First-principles data

| crystal | space group | system | method | remark | result | experiment |
|---|---|---|---|---|---|---|
| zinc blende AlP | - | fixed GaP cell | vdW-DF2 | - | calculated bandgap 2.03 eV | unstrained AlP (zincblende, F-43m): band gap 2.52 eV (300 K, indirect) |
| Ge3Si2 | R3m | - | GGA-PBEsol | without LO-TO splitting | maximum zone-center phonon frequency (no LO-TO splitting) 465 cm^-1 | - |
| Fe2GaP | P2_1 | - | GGA-PBEsol | - | lattice parameter along the a axis 4.505 Å; cell parameter along the b axis 4.489 Å; lattice parameter c 4.512 Å; crystal density 7.747 g/cc; average nearest-neighbor distance ⟨dNN⟩ 2.243 Å; angle β between the conventional lattice vectors a and c 93.77 deg | - |
| Bi2Te3 | - | 2D form, uniaxial strain of +1% parallel to the shortest primitive vector | GLLB-SC | - | hole effective mass (harmonic mean over directions) 0.373 mₑ | - |
| Hf2Ti6CN3 | C2/m | - | PET-MAD-S 1.6 (machine-learned potential) | without LO-TO splitting | maximum zone-center phonon frequency (no LO-TO splitting) 647 cm^-1 | - |
| 2H delafossite CuAlO2 | - | - | HSE | - | calculated bandgap 3.52 eV | - |
| ZrS2 | Pca2_1 | - | GGA-PBEsol | - | formation energy -1.55 eV per atom | ZrS2 (α, P-3m1): formation enthalpy -577.39 kJ/mol, or -1.9948 eV/atom (298 K) |
| zinc blende ZnS | - | biaxially strained by +2.4% in the (001) plane | GLLB-SC | - | hole effective mass (harmonic mean over directions) 0.409 mₑ | unstrained ZnS (zincblende, F-43m): hole mass 0.59 m_e (300 K) |